DFT results

## BaTa2O6 (space group Pmma)
DFT (r2SCAN) results
Ta–O nearest-neighbor distance: 1.94 Å
Ba–O nearest-neighbor distance: 2.79 Å

## monoclinic GeP, p-type transport
HSE06+SOC results
thermopower S with 1e+18 carriers/cm³ at 300 K: 461 uV/K
thermopower S with 1e+19 carriers/cm³ at 300 K: 268 uV/K
thermopower S with 1e+20 carriers/cm³ at 300 K: 109 uV/K
thermopower S with 1e+21 carriers/cm³ at 300 K: 16 uV/K

## magnesium zinc oxide (Mg3ZnO4) (space group P4/mmm, No. 123)
DFT (r2SCAN) results
electron Fröhlich parameter αe: 1.64
Eb (electron polaron): 136 meV
polaron mass for electrons: 0.48 m_0
mean polar LO phonon energy: 81 meV

## NaTbSe2 (space group R-3m), holes
hybrid DFT (HSE06) results
thermopower S with 1e+18 carriers/cm³ at 300 K: 538 uV/K
thermopower S with 1e+19 carriers/cm³ at 300 K: 343 uV/K
thermopower S with 1e+20 carriers/cm³ at 300 K: 170 uV/K
thermopower S with 1e+21 carriers/cm³ at 300 K: 73 uV/K